Compound; Space group; Case; Method; Remark; Result
zinc-blende GaP; F-43m; interstitial Co, in the lowest form on its migration path; DFT-PBEsol; "a rival form or path lies close; not checked against measurements"; diagonal component of the isotropic elastic dipole tensor, P_11 = P_22 = P_33 (charge state +1, E_F at VBM, positive for lattice expansion) 2.2 eV
monoclinic Ga2O3; -; selenium substitutional on oxygen (Se_O), charge +3, spin 1/2, on the O site with 3 Ga at a mean 1.91 Å, about C1 symmetry, nucleus: O with 3 Ga at 1.87 to 2.00 Å, 2.57 Å from the atom with the most spin; DD-PBE0 on HSE06 geometries; this charge is never the stable one; "isotropic ¹⁷O hyperfine constant A_iso -48.3 MHz; electron–nuclear dipolar coupling constant T for ¹⁷O (A∥ = A_iso + 2T) -23.9 MHz; C_Q(¹⁷O) 3.60 MHz; atomic spin population (Voronoi partitioning) 0.143 electrons"
CH3OH(ads) on (CH3)3CN-precovered Mo(321) with a (CH3)3CN areal density of 3.0 × 10^14 cm⁻²; -; 1.67 nm² cell; RPBE//rev-vdW-DF2; "the same calculation in rev-vdW-DF2 missed its lab check on clean surfaces; the layer has a lower arrangement that the search missed; the search may have missed a lower arrangement of the layer; the clean surface's cell may differ in width"; weakening of adsorption relative to the clean surface (positive if weaker) 0.46 eV
amorphous In-Zn oxide (In:Zn = 1:5); -; "Zn atom (neighbours O at 1.98, 1.98 and 2.00 Å; H at 1.69 Å; nearest metal Zn at 2.92 Å; 1.69 Å from the defect) at an O vacancy holding two H (charge +2; as one H on metal and a hydroxyl; the missing O was bonded to 2 In and 2 Zn; nearest metals Zn at 1.9 Å, Zn at 1.9 Å, In at 2.6 Å, In at 2.9 Å and Zn at 3.3 Å)"; HSE06 ΔSCF on r2SCAN geometries; "not checked against measurements; a learned potential made the glass; without the cell's charged background, about 0.2 eV higher per unit of positive charge"; Zn 2p core-level binding energy shift relative to the Zn average in the defect-free film 0.12 eV